Simulation summary

## AlPN2, sheet, -0.8% biaxial strain in its plane
PET-OMat-S+D3(BJ) (machine-learned potential) results
energy relative to the unstrained cell: 2.367 meV/atom
mean in-plane stress, positive in tension: -2.569 N/m

## rhombohedral CoMoSi4 (R-3m)
PBEsol results
density: 5.292 g/cm³
mean distance to the nearest neighbour: 2.305 Å
lattice constant a: 3.617 Å
lattice constant c: 22.20 Å
mean distance from the Mo site to its 8 nearest neighbours: 2.607 Å

## orthorhombic NbTi2N3 (Cmmm)
PBEsol results
energy of formation: -1.71 eV per atom

## tetragonal PtCo5Ti4 (P4/mmm)
PBEsol results
remark: doubtful: it includes the strain energy of another functional's geometry
energy of formation: -0.32 eV per atom